Calculated properties

Formula  Symmetry  Method  Result
Fe2WTe4  I-42m  r2SCAN meta-GGA  current spin polarization P (maximized over direction) 0.0 %; largest altermagnetic band splitting 0.00 eV; average altermagnetic spin splitting 0.000 eV; energy of the lowest non-altermagnetic order relative to the lowest altermagnetic order -11.0 meV per magnetic atom
RbAgF3  I4/mcm  r2SCAN meta-GGA  current spin polarization P (maximized over direction) 0.0 %; largest altermagnetic band splitting 0.00 eV; average altermagnetic spin splitting 0.000 eV
RbCuCl2F  C2/c  r2SCAN meta-GGA  current spin polarization P (maximized over direction) 0.0 %; largest altermagnetic band splitting 0.00 eV; average altermagnetic spin splitting 0.000 eV; energy of the lowest non-altermagnetic order relative to the lowest altermagnetic order -4.2 meV per magnetic atom
Rb2CuCl4 (rubidium tetrachlorocuprate)  Cmce  r2SCAN+rVV10  current spin polarization P (maximized over direction) 0.0 %; largest altermagnetic band splitting 0.00 eV; average altermagnetic spin splitting 0.000 eV; energy of the lowest non-altermagnetic order relative to the lowest altermagnetic order -27.3 meV per magnetic atom
LiV2F6  P42/mnm  r2SCAN+U  current spin polarization P (maximized over direction) 0.0 %; largest altermagnetic band splitting 0.00 eV; average altermagnetic spin splitting 0.000 eV; energy of the lowest non-altermagnetic order relative to the lowest altermagnetic order -44.7 meV per magnetic atom
NaSr2OsO6  P21/c  r2SCAN meta-GGA  current spin polarization P (maximized over direction) 0.0 %; largest altermagnetic band splitting 0.00 eV; average altermagnetic spin splitting 0.000 eV; energy of the lowest non-altermagnetic order relative to the lowest altermagnetic order -18.3 meV per magnetic atom
CdFe(CO3)2  P-1  r2SCAN+U  current spin polarization P (maximized over direction) 0.0 %; largest altermagnetic band splitting 0.00 eV; average altermagnetic spin splitting 0.000 eV
MnCrS2  Pmma  r2SCAN meta-GGA  current spin polarization P (maximized over direction) 0.0 %; largest altermagnetic band splitting 0.00 eV; average altermagnetic spin splitting 0.000 eV; energy of the lowest non-altermagnetic order relative to the lowest altermagnetic order -35.4 meV per magnetic atom
CsFeF3  P4/mmm  r2SCAN meta-GGA  current spin polarization P (maximized over direction) 0.0 %; largest altermagnetic band splitting 0.00 eV; average altermagnetic spin splitting 0.000 eV
NaPr2OsO6  P21/c  r2SCAN meta-GGA  current spin polarization P (maximized over direction) 0.0 %; largest altermagnetic band splitting 0.00 eV; average altermagnetic spin splitting 0.000 eV; energy of the lowest non-altermagnetic order relative to the lowest altermagnetic order -0.6 meV per magnetic atom
Ba2CeMoO6  I4/m  r2SCAN+U  current spin polarization P (maximized over direction) 0.0 %; largest altermagnetic band splitting 0.00 eV; average altermagnetic spin splitting 0.000 eV
C2/c ferrous metasilicate clinopyroxene  -  r2SCAN+U  current spin polarization P (maximized over direction) 0.0 %; largest altermagnetic band splitting 0.00 eV; average altermagnetic spin splitting 0.000 eV
CuNiO2  C2  r2SCAN+U  current spin polarization P (maximized over direction) 0.0 %; largest altermagnetic band splitting 0.00 eV; average altermagnetic spin splitting 0.000 eV; energy of the lowest non-altermagnetic order relative to the lowest altermagnetic order -2.1 meV per magnetic atom
tetragonal molybdenum dioxide  -  r2SCAN+U  current spin polarization P (maximized over direction) 0.0 %; largest altermagnetic band splitting 0.00 eV; average altermagnetic spin splitting 0.000 eV; energy of the lowest non-altermagnetic order relative to the lowest altermagnetic order -179.2 meV per magnetic atom
Cu2FeSnS4 (CFTS)  I-42m  r2SCAN meta-GGA  current spin polarization P (maximized over direction) 0.0 %; largest altermagnetic band splitting 0.00 eV; average altermagnetic spin splitting 0.000 eV
brown phase BaNd2CuO5  -  r2SCAN meta-GGA  current spin polarization P (maximized over direction) 0.0 %; largest altermagnetic band splitting 0.00 eV; average altermagnetic spin splitting 0.000 eV; energy of the lowest non-altermagnetic order relative to the lowest altermagnetic order -1.5 meV per magnetic atom
tusionite (MnSn(BO3)2)  -  r2SCAN+U  current spin polarization P (maximized over direction) 0.0 %; largest altermagnetic band splitting 0.00 eV; average altermagnetic spin splitting 0.000 eV
Cu2MnGeS4  Pmn21  r2SCAN meta-GGA  current spin polarization P (maximized over direction) 0.0 %; largest altermagnetic band splitting 0.00 eV; average altermagnetic spin splitting 0.000 eV; energy of the lowest non-altermagnetic order relative to the lowest altermagnetic order -5.6 meV per magnetic atom
LiCrSe2  Pnnm  r2SCAN meta-GGA  current spin polarization P (maximized over direction) 0.0 %; largest altermagnetic band splitting 0.00 eV; average altermagnetic spin splitting 0.000 eV; energy of the lowest non-altermagnetic order relative to the lowest altermagnetic order -6.6 meV per magnetic atom
NaCu2F6  Imma  r2SCAN meta-GGA  current spin polarization P (maximized over direction) 0.0 %; largest altermagnetic band splitting 0.00 eV; average altermagnetic spin splitting 0.000 eV; energy of the lowest non-altermagnetic order relative to the lowest altermagnetic order -4.5 meV per magnetic atom
FeS (iron(II) sulfide)  P42/mnm  r2SCAN meta-GGA  current spin polarization P (maximized over direction) 29 %; largest altermagnetic band splitting 0.17 eV; average altermagnetic spin splitting 0.029 eV; energy of the lowest non-altermagnetic order relative to the lowest altermagnetic order 75.0 meV per magnetic atom
LiMn2GeN  P4/mmm  r2SCAN meta-GGA  current spin polarization P (maximized over direction) 33 %; largest altermagnetic band splitting 1.88 eV; average altermagnetic spin splitting 0.542 eV; energy of the lowest non-altermagnetic order relative to the lowest altermagnetic order 53.4 meV per magnetic atom
CoTc2O8  C2/c  r2SCAN meta-GGA  current spin polarization P (maximized over direction) 0.0 %; largest altermagnetic band splitting 0.00 eV; average altermagnetic spin splitting 0.000 eV; energy of the lowest non-altermagnetic order relative to the lowest altermagnetic order -13.5 meV per magnetic atom
CaCu2F7  C2/c  r2SCAN meta-GGA  current spin polarization P (maximized over direction) 99 %; largest altermagnetic band splitting 0.51 eV; average altermagnetic spin splitting 0.164 eV; energy of the lowest non-altermagnetic order relative to the lowest altermagnetic order 0.0 meV per magnetic atom
agmantinite (Ag2MnSnS4)  -  r2SCAN meta-GGA  current spin polarization P (maximized over direction) 0.0 %; largest altermagnetic band splitting 0.00 eV; average altermagnetic spin splitting 0.000 eV; energy of the lowest non-altermagnetic order relative to the lowest altermagnetic order -4.5 meV per magnetic atom
TaMn4As4F  I-4  r2SCAN+rVV10  current spin polarization P (maximized over direction) 0.0 %; largest altermagnetic band splitting 0.00 eV; average altermagnetic spin splitting 0.000 eV; energy of the lowest non-altermagnetic order relative to the lowest altermagnetic order -8.8 meV per magnetic atom
LiMnScSe3  P6322  r2SCAN+rVV10  current spin polarization P (maximized over direction) 0.0 %; largest altermagnetic band splitting 0.00 eV; average altermagnetic spin splitting 0.000 eV; energy of the lowest non-altermagnetic order relative to the lowest altermagnetic order -4.5 meV per magnetic atom
CaFe3O5  Cmcm  r2SCAN+U  current spin polarization P (maximized over direction) 0.0 %; largest altermagnetic band splitting 0.00 eV; average altermagnetic spin splitting 0.000 eV; energy of the lowest non-altermagnetic order relative to the lowest altermagnetic order -5.3 meV per magnetic atom
Ag3F4  P21/c  r2SCAN meta-GGA  current spin polarization P (maximized over direction) 0.0 %; largest altermagnetic band splitting 0.00 eV; average altermagnetic spin splitting 0.000 eV; energy of the lowest non-altermagnetic order relative to the lowest altermagnetic order -1.5 meV per magnetic atom
MnFeO2(OH)2  Fdd2  r2SCAN meta-GGA  current spin polarization P (maximized over direction) 0.0 %; largest altermagnetic band splitting 0.00 eV; average altermagnetic spin splitting 0.000 eV; energy of the lowest non-altermagnetic order relative to the lowest altermagnetic order -65.3 meV per magnetic atom
K2MnCl6 (potassium hexachloromanganate(IV))  Fm-3m  r2SCAN+U  current spin polarization P (maximized over direction) 0.0 %; largest altermagnetic band splitting 0.00 eV; average altermagnetic spin splitting 0.000 eV
CuMnO(PO4)  C2/c  r2SCAN meta-GGA  current spin polarization P (maximized over direction) 0.0 %; largest altermagnetic band splitting 0.00 eV; average altermagnetic spin splitting 0.000 eV; energy of the lowest non-altermagnetic order relative to the lowest altermagnetic order -0.9 meV per magnetic atom